Formula & Symmetry & Theory & Result \\
\hline
Pu$_3$AgTl$_2$O$_{12}$ & C2/m & r²SCAN & closest Pu–O contact distance 1.79 Å; closest Ag–O contact distance 2.23 Å; closest Tl–O contact distance 2.84 Å \\
Ba3CdGe2O8 & P-3m1 & r²SCAN & electron density-of-states effective mass 0.38 mₑ; effective density of states for electrons at T = 300 K 5.9e+18 cm^-3; E$_{CB2}$ − E$_{CB1}$ 1.80 eV; valence-band hole effective mass 2.9 mₑ; density-of-states mass m$_d$* for holes 12 mₑ; VB effective density of states at 300 K 1e+21 cm^-3 \\
Al$_4$GaP$_5$ & Imm2 & r²SCAN & m$_e$* 0.35 mₑ \\
Pt2SnBi & Pmmn & r²SCAN & real part of the dielectric function at 633 nm -14; ε$_2$ at 633 nm 20 \\
Nb$_3$AgO$_8$ & Ibam & r²SCAN & hole effective mass along the b axis 2.3 mₑ; m$_h$* along c 5.5 mₑ; hole effective mass along the a axis 7.1 mₑ \\
C32H22CuN8O4S4 & P1 & r2SCAN+rVV10 & mean Bader basin volume V$_{Bader}$ of Cu 13.8 Å^3; mean Bader basin volume V$_{Bader}$ of C 10.1 Å^3; mean Bader basin volume V$_{Bader}$ of O 16.1 Å^3; mean Bader basin volume V$_{Bader}$ of N 15.5 Å^3; mean Bader basin volume V$_{Bader}$ of H 5.9 Å^3; mean Bader basin volume V$_{Bader}$ of S 28.5 Å^3 \\
Cu$_2$AgSiSe$_4$ & I$\bar{4}$2m & r²SCAN & elastic stiffness constant C$_{11}$ 83.0 GPa; elastic stiffness constant C$_{12}$ 66.3 GPa; elastic stiffness constant C$_{13}$ 58.3 GPa; elastic stiffness constant C$_{33}$ 78.5 GPa; elastic stiffness constant C$_{44}$ 25.0 GPa; elastic stiffness constant C$_{66}$ 31.8 GPa \\
VYSb$_3$ & Pbcm & r²SCAN & EFG V$_{zz}$ (Y) 2.91 ×10²¹ V/m²; EFG asymmetry parameter η at the Y site 0.68; EFG V$_{zz}$ (V) -1.31 ×10²¹ V/m²; EFG asymmetry parameter η at the V site 0.99; unsigned quadrupole coupling constant (QCC) of V 1.65 MHz; highest NQR transition frequency for V 0.317 MHz \\